Q: What does r2SCAN+rVV10 give for rhombohedral Sn$_2$BiSb$_3$Te$_8$ in R3m, No. 160?
A: The E$_{form}$ is -0.2 eV atom⁻¹.

Q: What does PBEsol give for a neutral Ca antisite on the La site in tetragonal BaCa$_2$LaNi in P4/mmm, No. 123 (simulation box of 30 atoms)?
A: The mean density of states in a window of roughly ±0.4 eV centred on E$_F$ is 0.979 states/eV per atom.

Q: What does TM give for a neutral Co antisite on the Ir site in cubic ZrIrCo$_4$ in F$\bar{4}$3m, No. 216 (simulation box of 24 atoms)?
A: The mean density of states in a window of roughly ±0.4 eV centred on E$_F$ is 1.198 states/eV per atom, the electron spin polarization in an energy window around E$_F$ is -61.82 %, the net μ$_{spin}$ per cell is 26.28 Bohr magnetons and the largest on-site spin moment is 1.778 Bohr magnetons.

Q: What does r2SCAN give for a neutral missing Ge atom in tetragonal Ti$_2$Ta$_2$GeSi in P4mm, No. 99 (simulation box of 24 atoms)?
A: The mean density of states in a window of roughly ±0.4 eV centred on E$_F$ is 0.722 states/eV per atom.